First-principles data

Within r²SCAN+rVV10, the La6 P1 S5 (131) surface (space group C2/m) (terminated by La6 P1 S5 over La6 P1 S5) is found to have a WF of 2.2 eV.
As measured, Si (Fd-3m) has an ionisation energy of 5.2 eV. The (010) surface plane of open-framework Si (Si24) (space group Cmcm) (terminated by Si over Si, from the bulk band edges) was studied in HSE06, where its ionization potential equals 4.9 eV.
Within r2SCAN, the (001) surface of BaPd4B (space group Pnma) (ending in Pd over Ba) is found to have a WF of 2.9 eV.
Within r2SCAN, the La_Si–Si_La double antisite in H-type La2Si2O7 (charge: 0) (remark: ends as another defect, in which an exchanged atom lies far from the site that it was given) is found to have a ΔE for site exchange of a nearby atom pair of 4.89 eV.
Within r2SCAN, an isolated Rh solute atom in rock salt NbN (remark: it replaces N) is found to have an enthalpy of solution at saturation of 3.21 eV and a solute-induced volume change of 13.2 Å³ per solute atom.
the F4 K2 O1 Te1 (010) surface (space group Cmcm) (terminated by K over TeF4, from the bulk band edges) was studied in r2SCAN, where its CBM depth below vacuum equals 0.4 eV.
Within r2SCAN, the quadruple perovskite LaCu3Ru4O12 (110) surface (terminated by half a plane of O over 2 O and O) is found to have a WF of 5.9 eV.
Within r2SCAN, the As1 P3 Si2 Zn2 (11-1) surface (space group C2) (terminated by ZnSiAsP over ZnP, from the bulk band edges) is found to have a CBM depth below vacuum of 4.0 eV.
Within r2SCAN, the As4 Ta5 (110) surface (space group I4/m) (terminated by TaAs over As) is found to have a Ta surface-atom displacement along the outward normal, referenced to the slab center of -0.20 angstrom and an As surface-atom displacement along the outward normal, referenced to the slab center of 0.01 angstrom.
A vacancy on the Ca sublattice (V_Ca) in B6 Ca2 O11 (space group P2_1/c) (crystallographic site 4e, x/a = 0.03, y/b = 0.01, z/c = 0.28) was studied in r²SCAN with HSE06 band edges, where its number of unpaired electrons in the -1 charge state equals 1 and its number of unpaired electrons in the -2 charge state equals 0.00.
the Li1 O6 Sb1 Sr3 (11-20) surface (space group R-3c) (terminated by 2 Sr over 2 O) was studied in r2SCAN, where its Sr surface-atom displacement along the outward normal, referenced to the slab center equals -0.19 angstrom.
Within r2SCAN, the (111) surface of LaMg3 (space group Fm-3m) (ending in La over Mg) is found to have a WF of 2.3 eV.
the Al1 Ga1 Sb2 (101) surface (space group I-42d) (terminated by half a plane of Sb over Ga, Sb and Al, from the bulk band edges) was studied in r²SCAN+rVV10, where its ionization potential equals 4.7 eV.
the Mn5 Ta4 V1 (001) surface (space group P4/mmm) (terminated by Ta over Mn, Ta, Mn, Ta and Mn) was studied in r2SCAN, where its WF equals 4.5 eV.
Within r2SCAN, the (011) surface of Ba3AlO4F (space group Pnma) (ending in F over Ba) is found to have an occupied surface-state energy relative to the VBM of 0.19 eV and a mean in-plane tensile surface stress of 0.4 N/m.
The Al–Sr complex (Al_Hf–Sr_Hf) in polar orthorhombic HfO2 (space group Pca2_1) was studied in HSE06 (remark: the host may rearrange around Al_Hf–Sr_Hf(0); the host may rearrange around Al_Hf–Sr_Hf(-1)), where its acceptor ionization energy (0/-) equals 0.80 eV and its trap depth Ec − Et (0/-) equals 5.28 eV.